First-principles data

AgPdAuF6 (space group P42nm, #102), hole-type charge carriers by r2SCAN+SOC (remark: The undoped crystal's own electrons and holes change the coefficient by 10 μV/K or more up to 10¹⁸ per cm³ at 300 K, up to 10²⁰ at 600 K and up to 10²¹ at 900 K, and the second set's often at heavier doping and lower temperature too. Those values, of which some even have their sign reversed, hang on the gap, and on giving electrons and holes the same relaxation time. r2SCAN usually makes a gap too narrow. HSE06 gives these bands a gap of 1.04 eV; The holes are so heavy that they may hop rather than move in bands, which the calculation assumes) → Seebeck coefficient at 900 K (doping 1e+18 per cm³) -268 μV/K, Seebeck coefficient at 900 K (doping 1e+19 per cm³) -261 μV/K, Seebeck coefficient at 900 K (doping 1e+20 per cm³) -158 μV/K, Seebeck coefficient at 900 K (doping 1e+21 per cm³) 220 μV/K
InTiF5 (space group Immm, #71), electrons as charge carriers by HSE06+SOC → Seebeck coefficient at 900 K (doping 1e+18 per cm³) -840 μV/K, Seebeck coefficient at 900 K (doping 1e+19 per cm³) -641 μV/K, Seebeck coefficient at 900 K (doping 1e+20 per cm³) -443 μV/K, Seebeck coefficient at 900 K (doping 1e+21 per cm³) -245 μV/K
rhombohedral sodium hexafluoroarsenate, electrons as charge carriers by HSE06+SOC → Seebeck coefficient at 900 K (doping 1e+18 per cm³) -621 μV/K, Seebeck coefficient at 900 K (doping 1e+19 per cm³) -423 μV/K, Seebeck coefficient at 900 K (doping 1e+20 per cm³) -231 μV/K, Seebeck coefficient at 900 K (doping 1e+21 per cm³) -79 μV/K
AgBi4F13 (space group I-4, #82), hole-type charge carriers by r2SCAN+SOC (remark: The holes are so heavy that they may hop rather than move in bands, which the calculation assumes) → Seebeck coefficient at 900 K (doping 1e+18 per cm³) 821 μV/K, Seebeck coefficient at 900 K (doping 1e+19 per cm³) 622 μV/K, Seebeck coefficient at 900 K (doping 1e+20 per cm³) 423 μV/K, Seebeck coefficient at 900 K (doping 1e+21 per cm³) 220 μV/K
PbFCl-type neodymium oxychloride, hole-type charge carriers by HSE06 hybrid DFT → Seebeck coefficient at 900 K (doping 1e+18 per cm³) 868 μV/K, Seebeck coefficient at 900 K (doping 1e+19 per cm³) 670 μV/K, Seebeck coefficient at 900 K (doping 1e+20 per cm³) 472 μV/K, Seebeck coefficient at 900 K (doping 1e+21 per cm³) 274 μV/K
Al4B6O15 (space group R3, #146), hole-type charge carriers by HSE06+SOC → Seebeck coefficient at 900 K (doping 1e+18 per cm³) 791 μV/K, Seebeck coefficient at 900 K (doping 1e+19 per cm³) 592 μV/K, Seebeck coefficient at 900 K (doping 1e+20 per cm³) 394 μV/K, Seebeck coefficient at 900 K (doping 1e+21 per cm³) 190 μV/K
CuC2NH2Br (space group P-1, #2), electrons as charge carriers by r2SCAN+SOC (remark: The undoped crystal's own electrons and holes change the coefficient by 10 μV/K or more up to 10¹⁹ per cm³ at 900 K, and the second set's often at heavier doping and lower temperature too. Those values hang on the gap, and on giving electrons and holes the same relaxation time. r2SCAN usually makes a gap too narrow. HSE06 gives these bands a gap of 2.04 eV) → Seebeck coefficient at 900 K (doping 1e+18 per cm³) -198 μV/K, Seebeck coefficient at 900 K (doping 1e+19 per cm³) -501 μV/K, Seebeck coefficient at 900 K (doping 1e+20 per cm³) -363 μV/K, Seebeck coefficient at 900 K (doping 1e+21 per cm³) -161 μV/K
BaSrAg2As2 (space group P-3m1, #164), electrons as charge carriers by r2SCAN+SOC (remark: The undoped crystal's own electrons and holes change the coefficient by 10 μV/K or more up to 10¹⁹ per cm³ at 600 K and up to 10¹⁹ at 900 K, and the second set's often at heavier doping and lower temperature too. Those values, of which some even have their sign reversed, hang on the gap, and on giving electrons and holes the same relaxation time. r2SCAN usually makes a gap too narrow. HSE06 gives these bands a gap of 0.52 eV) → Seebeck coefficient at 900 K (doping 1e+18 per cm³) 56 μV/K, Seebeck coefficient at 900 K (doping 1e+19 per cm³) -147 μV/K, Seebeck coefficient at 900 K (doping 1e+20 per cm³) -291 μV/K, Seebeck coefficient at 900 K (doping 1e+21 per cm³) -135 μV/K
C6H18O8P2Zn (space group C2/c, #15), hole-type charge carriers by r2SCAN+SOC → Seebeck coefficient at 900 K (doping 1e+18 per cm³) 772 μV/K, Seebeck coefficient at 900 K (doping 1e+19 per cm³) 574 μV/K, Seebeck coefficient at 900 K (doping 1e+20 per cm³) 375 μV/K, Seebeck coefficient at 900 K (doping 1e+21 per cm³) 173 μV/K
wolframite-type scandium tantalate (space group P2/c, #13), electrons as charge carriers by HSE06+SOC → Seebeck coefficient at 900 K (doping 1e+18 per cm³) -853 μV/K, Seebeck coefficient at 900 K (doping 1e+19 per cm³) -655 μV/K, Seebeck coefficient at 900 K (doping 1e+20 per cm³) -457 μV/K, Seebeck coefficient at 900 K (doping 1e+21 per cm³) -259 μV/K
Yb4As2O (space group I4/mmm), electrons by r2SCAN+SOC (remark: The undoped crystal's own electrons and holes change the coefficient by 10 μV/K or more up to 10²⁰ per cm³ at 300 K, up to 10²¹ at 600 K and up to 10²¹ at 900 K, and the second set's often at heavier doping and lower temperature too. Those values hang on the overlap, and on giving electrons and holes the same relaxation time. r2SCAN can close a real gap) → Seebeck coefficient at 900 K (doping 1e+18 per cm³) -103 μV/K, Seebeck coefficient at 900 K (doping 1e+19 per cm³) -103 μV/K, Seebeck coefficient at 900 K (doping 1e+20 per cm³) -102 μV/K, Seebeck coefficient at 900 K (doping 1e+21 per cm³) -93 μV/K
WMoSe3S (space group P-6m2), electrons by HSE06+SOC → Seebeck coefficient at 900 K (doping 1e+18 per cm³) -440 μV/K, Seebeck coefficient at 900 K (doping 1e+19 per cm³) -333 μV/K, Seebeck coefficient at 900 K (doping 1e+20 per cm³) -146 μV/K